compound & case & theory & remark & ¹⁷O quadrupolar coupling constant C_Q [MHz] \\
\hline
low-density a-InGaZnO$_4$ (ρ = 5.24 g/cm³) & O atom (bonded to 1 In, 1 Ga and 1 Zn at 1.80 to 2.05 Å), defect-free, quenched sample 4 & HSE06 on r2SCAN geometries & such values missed their lab check; a learned potential made the glass & -5.60 \\